WC run on Ag2CuSn(100) surface (Pmn2_1), 9.2 Å film (remark: doubtful: it includes the strain energy of another functional's geometry) finished: surface formation energy = 0.79 J m⁻²
DFT (r2SCAN) run on Mo2Nb2W3(100) surface (C2/m), 14.8 Å film (remark: doubtful: it includes the strain energy of another functional's geometry) finished: surface formation energy = 3.26 J m⁻²
PET-OMat-S (machine-learned potential) run on marcasite FeTe2 (Pnnm), (010) surface, 6.2 Å film finished: surface formation energy = 0.63 J m⁻²
PBE+D3 run on wurtzite cadmium telluride(10-10) surface (P6_3mc), 4.0 Å film (remark: doubtful: it includes the strain energy of another functional's geometry) finished: surface formation energy = 0.36 J m⁻²